Computed values

RPBE run on Ir, vacancy-mediated In diffusion on the Ir sublattice, path: the lowest for long-range travel finished: migration barrier = 2.66 eV